Calculated properties

At the PBEsol level, the (110) facet of tetragonal Fe5Sb4 (space group No. 87) (film thickness 13.1 Å) shows a surface energy γ of 0.65 J m-2.

According to HSE06, the (100) facet of orthorhombic Sr3InAlSi2 (space group No. 44) (film thickness 8.5 Å) (remark: doubtful: it includes the strain energy of another functional's geometry) has a surface energy γ of 0.89 J m-2.

At the HSE06 level, the (001) facet of orthorhombic BaSnBi2 (space group No. 63) (film thickness 9.0 Å) (remark: doubtful: it includes the strain energy of another functional's geometry) shows a surface energy γ of 0.27 J m-2.

According to PBEsol, the (11-20) facet of hexagonal MgZnIn (space group No. 187) (film thickness 11.6 Å) has a surface energy γ of 0.68 J m-2.

According to HSE06, the (110) surface of Sc4ZrAg5 (space group P4/mmm) (4.7 Å film) (remark: doubtful: it includes the strain energy of another functional's geometry) has a surface energy γ of 1.27 J m-2.

At the PBEsol level, the (001) surface of ScAgTe2 (space group P-421m) (18.2 Å film) shows a surface energy γ of 0.30 J m-2.

According to r²SCAN+SOC, the (10-10) facet of trigonal YZr2N3 (space group No. 164) (film thickness 14.2 Å) has a surface energy γ of 2.77 J m-2.

According to SevenNet-l3i5 (machine-learned potential), the (100) facet of triclinic Rh2Pd13 (space group No. 2) (film thickness 9.0 Å) has a surface energy γ of 1.24 J m-2.

At the r²SCAN level, the (100) facet of tetragonal Ca2Ir2In (space group No. 127) (film thickness 10.3 Å) shows a surface energy γ of 1.13 J m-2.

At the HSE06 level, the (110) facet of orthorhombic GaAlNP (space group No. 26) (film thickness 9.1 Å) shows a surface energy γ of 0.74 J m-2.

According to BEEF-vdW, the (001) surface of Ta3Mo (space group Imma) (9.2 Å film) (remark: doubtful: it includes the strain energy of another functional's geometry) has a surface energy γ of 2.63 J m-2.

At the SOGGA level, the (0001) surface of Co2Ni3Cu (space group P-3m1) (6.1 Å film) (remark: doubtful: it includes the strain energy of another functional's geometry) shows a surface energy γ of 2.21 J m-2.

At the HSE06 level, the (100) facet of monoclinic Zr3Nb2N5 (space group No. 12) (film thickness 13.8 Å) (remark: doubtful: it includes the strain energy of another functional's geometry) shows a surface energy γ of 2.56 J m-2.

According to r²SCAN+SOC, the (001) facet of monoclinic PdAu2Cu2Zn2 (space group No. 12) (film thickness 12.5 Å) (remark: doubtful: it includes the strain energy of another functional's geometry) has a surface energy γ of 1.44 J m-2.

According to BEEF-vdW, the (001) facet of monoclinic Cu2ZrTe3 (space group No. 12) (film thickness 14.3 Å) (remark: doubtful: it includes the strain energy of another functional's geometry) has a surface energy γ of 0.35 J m-2.

At the MACE-MPA-0 (machine-learned potential) level, the (110) facet of cubic K2YO6I (space group No. 225) (film thickness 11.6 Å) shows a surface energy γ of 1.10 J m-2.

At the HSE06 level, the (110) facet of cubic KVCl6 (space group No. 216) (film thickness 6.8 Å) shows a surface energy γ of 0.02 J m-2.

At the PET-OMAD-S (machine-learned potential) level, the (010) facet of orthorhombic LaAuIn (space group No. 62) (film thickness 9.6 Å) shows a surface energy γ of 0.89 J m-2.

According to PET-OMat-S (machine-learned potential), the (100) facet of tetragonal TiCoNiZn (space group No. 119) (film thickness 3.8 Å) has a surface energy γ of 1.89 J m-2.

According to MEAM (force field), the (100) facet of tetragonal PdCu3 (space group No. 139) (film thickness 3.7 Å) has a surface energy γ of 1.42 J m-2.

At the WC level, the (101) facet of tetragonal Cu2SiSe4 (space group No. 121) (film thickness 9.5 Å) (remark: doubtful: it includes the strain energy of another functional's geometry) shows a surface energy γ of 0.38 J m-2.

At the LDA level, the (010) facet of monoclinic HgGa2Se2 (space group No. 12) (film thickness 3.7 Å) (remark: doubtful: it includes the strain energy of another functional's geometry) shows a surface energy γ of 0.57 J m-2.

According to r²SCAN+SOC, the (101) facet of tetragonal Ir5InAl4 (space group No. 123) (film thickness 8.8 Å) (remark: doubtful: it includes the strain energy of another functional's geometry) has a surface energy γ of 2.62 J m-2.

According to PBEsol, the (11-20) facet of trigonal CdZn2STe2 (space group No. 156) (film thickness 6.4 Å) has a surface energy γ of 0.37 J m-2.